First-principles data

Compound	System	Method	Remark	Result
Si0.5Ge0.5(100)-(2×1) with the dangling bond of every dimer atom saturated by one H	O atom (in C4H10AlO; bonded to C and Al) of the adsorbed product of the step Si-H* + AlMe2(OiPr) → Si-AlMe(OiPr)* + CH4, coverage 0.82 per nm²	r2SCAN ΔSCF on r2SCAN+rVV10 geometries	not checked against measurements; one random arrangement of the alloy; the product may have lower forms	core-level O 1s binding-energy shift (relative to O bonded to C and Al in gaseous AlMe2(OiPr)) -1.05 eV; initial-state part of the O 1s shift (relative to O bonded to C and Al in gaseous AlMe2(OiPr)) 0.46 eV; final-state (screening) part of the O 1s shift (relative to O bonded to C and Al in gaseous AlMe2(OiPr)) -1.51 eV
a-InGaZnO (In:Ga:Zn = 2:3:1)	O atom (of those within 4 Å) whose 1s level changes most at an O vacancy (charge +2)	HSE06 ΔSCF on r2SCAN geometries	not checked against measurements; a learned potential made the glass; without the cell's charged background, about 0.2 eV higher per unit of positive charge; some sites include a lasting rearrangement of the glass	core-level O 1s binding-energy shift (relative to its element's mean in the defect-free film, mean over the 4 sites where it's bonded to 1 In, 2 Ga and 1 Zn) 0.40 eV